DFT (r2SCAN) predicts that SmZn (Pm-3m) has a bulk modulus B of 57 GPa.
r2SCAN+rVV10 gives La8As3PS4 (R-3m) a bulk modulus B of 79 GPa.
DFT (r2SCAN) predicts that Zr3RhZn2 (P4/mmm) has a bulk modulus B of 131 GPa.
DFT (r2SCAN) gives Mg3NiRh2In3 (P-62m) a bulk modulus B of 99 GPa.
DFT (r2SCAN) predicts that La3MoC3 (Cmcm) has a bulk modulus B of 91 GPa.
DFT (r2SCAN) gives Fe5Pd (Cmmm) a bulk modulus B of 176 GPa.
DFT (r2SCAN) predicts that Ir2Zn2B (Cmcm) has a bulk modulus B of 217 GPa.
DFT (r2SCAN) predicts that Mn3Pt4Au (Pmmm) has a bulk modulus B of 187 GPa.
r2SCAN+rVV10 gives ordered ZrBr0.5Cl1.5 (P-6m2) a bulk modulus B of 39 GPa.
DFT (r2SCAN) gives Hf3Nb2Ga3 (P63/mcm) a bulk modulus B of 147 GPa.
DFT (r2SCAN) predicts that SrZnGe (P63/mmc) has a bulk modulus B of 51 GPa.
DFT (r2SCAN) gives Ti6Al2N (I4/mmm) a bulk modulus B of 143 GPa.
DFT (r2SCAN) gives HfNi9Si2 (P4/mmm) a bulk modulus B of 223 GPa.
DFT (r2SCAN) predicts that Sc8Cu2Ga (C2/m) has a bulk modulus B of 67 GPa.
DFT (r2SCAN) gives RhAl6Si2 (P-62m) a bulk modulus B of 107 GPa.
DFT (r2SCAN) gives ThP2 (Pnma) a bulk modulus B of 103 GPa.
r2SCAN+rVV10 predicts that germanium ditelluride (GeTe2) (I-42d) has a bulk modulus B of 16 GPa.
DFT (r2SCAN) gives Y3Mg3PdZn2 (P-62m) a bulk modulus B of 63 GPa.
r2SCAN+rVV10 predicts that Tl2ZrS3 (P21/m) has a bulk modulus B of 38 GPa.
r2SCAN+rVV10 predicts that AgMgSnSe4 (Imma) has a bulk modulus B of 46 GPa.
DFT (r2SCAN) predicts that SrCd2Ge2 (I4/mmm) has a bulk modulus B of 54 GPa.
r2SCAN+rVV10 predicts that BaIrSi (P4/nmm) has a bulk modulus B of 38 GPa.
DFT (r2SCAN) gives tetragonal Heusler Rh2FeSn a bulk modulus B of 200 GPa.
DFT (r2SCAN) gives Ca2Pt4Ga3Ge (P-4m2) a bulk modulus B of 121 GPa.